| Compound | Space group | System | Method | Conduction band minimum below the vacuum level [eV] |
|---|---|---|---|---|
| trigonal Br6HgRbSc (11-20) | P312 | 10.6 Å film | r2SCAN+D3(BJ) | 4.68 |
| TlSe-type In0.5Ga0.5Te (100) | I4/mcm | 8.3 Å film | DFT-r2SCAN | 4.76 |
| Pb5HgTe6 | C2/m | (010) surface, 20.3 Å film | DFT-PBEsol | 4.38 |
| NbN | I41md | (110) surface, 6.1 Å film | DFT-PBEsol | 2.85 |